| Formula | Symmetry | Case | Functional | Remark | Result |
|---|---|---|---|---|---|
| Ga₂In₂La₃ (0 1 0) surface | C2/m | 8.3 Å thin film | optB88-vdW | doubtful: it includes the strain energy of another functional's geometry | surface energy per unit area 1.03 J m⁻² |
| Pt₃S₄Te₂ | C2/m | neutral Te-site vacancy, 27 atoms per supercell | r2SCAN+D3(BJ) | - | average outward displacement of the defect's nearest neighbors 0.038 Å; maximum host-atom displacement 0.172 Å |
| CaNi₂P₄ (1 0 0) surface | Fddd | 3.8 Å thin film | DFT-HSE06 | doubtful: it includes the strain energy of another functional's geometry | surface energy per unit area 0.78 J m⁻² |
| Mo3RuN4 | P-6m2 | Nb substituting for Mo (site 1 of 4), 5.56% Nb | DFT-r2SCAN | doubtful: the cells may differ in a second way, such as a distortion that only some of them made, so their differences needn't come from the stated change | density of states N(E) averaged over approximately EF ± 0.4 eV 0.521 states/eV per atom |
| B₂CNi₂Tb (1 0 0) surface | I4/mmm | 3.5 Å thin film | DFT-HSE06 | - | theoretical Eg 0.00 eV |
| IrZr (0 0 1) surface | Cmcm | 8.6 Å thin film | DFT-HSE06 | - | density of states N(E) averaged over approximately EF ± 0.2 eV 0.573 states/eV per atom |
| ScNb2B4 | Immm | (100) surface, 7.8 Å film | DFT-PBEsol | - | workfunction 3.89 eV |
| Al₂Co₆NbRh₆Ta | Imm2 | - | DFT-HSE06 | doubtful: the cell may not be fully relaxed | density of states N(E) averaged over approximately EF ± 0.4 eV 0.535 states/eV per atom; excess enthalpy over a mechanical mixture of Amm2 TaRh₃Co₃Al and Amm2 NbRh₃Co₃Al 0.563 meV per atom |
| Mn₂SiW (1 1 0) surface | Fm3̄m | 6.1 Å thin film | WC | - | workfunction 4.65 eV |
| Ag₅Au₆In (0 0 1) surface | Immm | 6.1 Å thin film | HSEsol | doubtful | workfunction 4.72 eV |
| Ba2LaAg6 | - | (10-10) film, about 7 Å thick ({11-20} on the underlying hexagonal axes), with Au for the outermost Ag | DFT-r2SCAN | doubtful | density of states N(E) averaged over approximately EF ± 0.2 eV 0.669 states/eV per atom |
| Ga₄HfV₂ (1 0 1) surface | I4/mmm | 12.0 Å thin film | HSEsol | - | workfunction 4.71 eV |